First-principles data

At the PBEsol level, the band of the Si-N stretch of NH2 bonded to Si (4 modes per cell) on Si(100)-(2×1), with one NH2 and one H on each dimer, and every NH2 on the same side of the row (1.2 nm² cell) (remark: not checked against measurements; rough, from few k-points) shows an IR intensity per cell summed over both in-plane directions of 120 km/mol.
At the PBEsol level, the band of the bend of OH bonded to Si (mixed with the Si-O stretch of OH bonded to Si; the higher in wavenumber of 2 such; one mode per cell) at the reacting site after the step O-H* + HfCl4 → O-HfCl3* + HCl on Q³ α-cristobalite SiO2(101) surface (4.9 SiOH nm⁻²) (cell area 1.6 nm²) (remark: not checked against measurements; the product may have lower forms; rough, from few k-points) shows an IR intensity per cell summed over both in-plane directions of 93 km/mol.
According to PBEsol, the band of the symmetric Mo-Cl stretch of Cl bonded to Mo and Ru (one mode per cell) at the reacting site after the step MoCl3* → MoCl2* + Cl* (earlier: MoCl5 dissociates at its bond to Cl, then the fragment gives Cl to the face) on clean Ru(0001) surface (cell area 1.0 nm²) (remark: not checked against measurements; other bonds also changed, which the equation doesn't show; the product may have lower forms) has an IIR per cell (E ⊥ surface) of 1.9 km/mol.
According to PBEsol, the band of the bend of OH bonded to two Hf (one mode per cell) at the reacting site after the step O-MoF5* + H2O → O-MoF4(OH)* + HF (earlier: MoF6 binds at O-H and loses F as HF) on (-111) facet of monoclinic HfO2 hydroxylated to 2.3 terminal and 2.3 bridging OH sites per nm² (cell area 1.3 nm²) (remark: not checked against measurements; other bonds also changed, which the equation doesn't show; the product may have lower forms; rough, from few k-points) has an IR intensity per cell summed over both in-plane directions of 250 km/mol.
According to PBEsol, the band of the Si-H stretch of SiH3 bonded to O (the 2nd highest in wavenumber of 3 such; one mode per cell) at the reacting site after the step O-H* + SiH3(NiPr2) → O-SiH3* + HNiPr2 on amorphous InGaZnO4 with a surface OH density of 6.9 nm⁻² (cell area 1.2 nm²) (remark: not checked against measurements; one small patch, and a learned potential made the glass; the product may have lower forms) has an IIR per cell (E ⊥ surface) of 20 km/mol.
According to rev-vdW-DF2, the band of the twist of NH2 bonded to two Si (mixed with the Mo-N stretch of N bonded to Mo and Si; one mode per cell) at the reacting site before the step N-MoF5* + NH3 → N-MoF4(NH2)* + HF (earlier: MoF6 binds at N-H and loses F as HF; one surface proton had also moved) on β-phase Si3N4 (0001) surface with areal densities of 6.0 NH2/nm² and 6.0 NH/nm² (cell area 1.5 nm²) (remark: not checked against measurements) has an IIR per cell (E ⊥ surface) of 11 km/mol.
At the rev-vdW-DF2 level, the band of the umbrella of CH3 bonded to N (mixed with the antisymmetric deformation of CH3 bonded to Si; 2 modes per cell) at the reacting site after the step SiMe3(NMe2) → SiMe3* + NMe2* on clean Cu(110) surface (cell area 1.1 nm²) (remark: not checked against measurements; the product may have lower forms) shows an IIR per cell (E ⊥ surface) of 0.7 km/mol.
According to PBEsol, the band of the bend of OH bonded to Mo and Si (the higher in wavenumber of 2 such; one mode per cell) at the reacting site after the step O-H* + MoO2Cl2 → O-MoO2Cl* + HCl on OH-functionalized 4H-SiC(0001) with one group per top-layer Si atom (cell area 1.0 nm²) (remark: not checked against measurements; an idealized termination; the product may have lower forms) has an IIR per cell (E ⊥ surface) of 200 km/mol.
According to rev-vdW-DF2, the band of the Mo-F stretch of F bonded to Mo and W (one mode per cell) at the reacting site before the step WF4* → WF3* + F* (earlier: WF6 dissociates at its bond to F, then the fragment gives F to the face) on clean Mo(110) surface (cell area 1.1 nm²) (remark: not checked against measurements) has an IIR per cell (E ⊥ surface) of 1.9 km/mol.
At the rev-vdW-DF2 level, the band of the bend of CH bonded to two C and Ru (mixed with the C-C stretch of CH bonded to two C and Ru; the 5th highest in wavenumber of 7 such; 7 modes per cell) at the reacting site after the step RuCp2 → C10H9Ru* + H* (RuCp2 dissociates at a C-H bond of a ring) on Ir(111) with 0.25 ML of O in fcc hollows, (2×2) (cell area 1.0 nm²) (remark: not checked against measurements; the product may have lower forms) shows an IIR per cell (E ⊥ surface) of 3.5 km/mol.
According to PBEsol, the band of the antisymmetric Zn-O stretch of O bonded to Mo and three Zn (the lower in wavenumber of 2 such; one mode per cell) at the reacting site after the step MoO2Cl2 → MoO2Cl* + Cl* on bare (10-10) surface of wurtzite ZnO (cell area 1.3 nm²) (remark: not checked against measurements; the product may have lower forms; less sure, as it couples to atoms that were held; rough, from few k-points) has an IR intensity per cell summed over both in-plane directions of 350 km/mol.
At the PBEsol level, the band of the rock of CH3 bonded to N (the 2nd highest in wavenumber of 4 such; one mode per cell) at the reacting site after the step SiMe2(NMe2)2 → SiMe2(NMe2)* + NMe2* on bare (0001) surface of α-Al2O3 (cell area 1.4 nm²) (remark: not checked against measurements; other bonds also changed, which the equation doesn't show; the product may have lower forms; rough, from few k-points) shows an IR intensity per cell summed over both in-plane directions of 9.2 km/mol.
According to PBEsol, the band of the antisymmetric N-C stretch of CH3 bonded to N (one mode per cell) at the reacting site after the step SiMe3(NMe2) → SiMe3* + NMe2* on pristine AlN(10-10) (cell area 0.9 nm²) (remark: not checked against measurements; the product may have lower forms) has an IIR per cell (E ⊥ surface) of 0.1 km/mol.
According to r2SCAN+rVV10, the band of the Ge-H stretch of GeH bonded to three Si (one mode per cell) on Si0.5Ge0.5(100), with OH on each dimer's Si and H on its Ge, on alternate sides of the row (1.2 nm² cell) (remark: not checked against measurements; one random arrangement of the alloy) has an IIR per cell (E ⊥ surface) of 17 km/mol.
According to rev-vdW-DF2, the band of the torsion of SH bonded to Zn (mixed with the torsion of SH2 bonded to Zn; one mode per cell) at the reacting site before the step S-H* + HfCl4 → S-HfCl3* + HCl on ZnS(110) (B3 structure) with a partially dissociated H2S layer (1:1 with surface Zn, one-third present as SH + H) (cell area 1.2 nm²) (remark: not checked against measurements; less sure, as it couples to atoms that were held) has an IIR per cell (E ⊥ surface) of 0.1 km/mol.
At the PBEsol level, the band of the skeletal bend at Mo bonded to Cl and four O (mixed with the skeletal bend at Ga bonded to Cl and three O; one mode per cell) at the reacting site after the step MoO2Cl2 → MoO2Cl* + Cl* on bare (010)-oriented β-Ga2O3 surface (cell area 1.4 nm²) (remark: not checked against measurements; other bonds also changed, which the equation doesn't show; the product may have lower forms; less sure, as it couples to atoms that were held) shows an IIR per cell (E ⊥ surface) of 15 km/mol.